Simulation summary

formula	space group	functional	result
Ru<sub>3</sub>Mo	No. 44	DFT (r2SCAN)	Bader volume averaged over Mo sites 12.9 Å^3; Bader volume averaged over Ru sites 14.3 Å^3
HgPoCl	No. 12	r2SCAN+rVV10	hole effective mass along b 0.070 mₑ; m<sub>h</sub>* (4° from a*) 0.82 mₑ; hole eff. mass (4° from c) 7.0 mₑ
Cu<sub>2</sub>ZrMg	No. 225	DFT (r2SCAN)	average partial charge on magnesium by Bader partitioning 1.55 e; average partial charge on zirconium by Bader partitioning 1.35 e; average partial charge on copper by Bader partitioning -1.45 e
W2O2(PO4)(P2O7)	P-1	r2SCAN+U	V/N 14.4 A^3/atom
PdAg<sub>2</sub>Rb<sub>3</sub>Cl<sub>9</sub>	No. 164	r2SCAN+rVV10	4p-projected electron count per Rb site in the occupied bands 6.0; normalized first moment of the occupied Rb 4p projected density of states about E<sub>F</sub> -9.72 eV; 4d-projected electron count per Ag site in the occupied bands 9.6; normalized first moment of the occupied Ag 4d projected density of states about E<sub>F</sub> -3.26 eV; 4d-projected electron count per Pd site in the occupied bands 8.5; normalized first moment of the occupied Pd 4d projected density of states about E<sub>F</sub> -3.36 eV
Sn<sub>4</sub>PtCo<sub>2</sub>	No. 166	DFT (r2SCAN)	electronic density of states N(E<sub>F</sub>) with SO coupling 0.52 per eV per atom
AlGa<sub>2</sub>Sr<sub>2</sub>	No. 12	DFT (r2SCAN)	electric field gradient V<sub>zz</sub> at Al 1.82 ×10²¹ V/m²; Al quadrupolar asymmetry parameter η<sub>Q</sub> 0.40; magnitude of e²qQ/h at the Al site 6.47 MHz; highest nuclear quadrupole resonance frequency of aluminum 1.88 MHz
Fe<sub>2</sub>Cr<sub>2</sub>Y	No. 139	DFT (r2SCAN)	elastic constant C<sub>11</sub> 134 GPa; elastic constant C<sub>12</sub> 42.4 GPa; elastic constant C<sub>13</sub> 41.4 GPa; elastic constant C<sub>33</sub> 127 GPa; elastic constant C<sub>44</sub> 54.3 GPa; elastic constant C<sub>66</sub> 69.9 GPa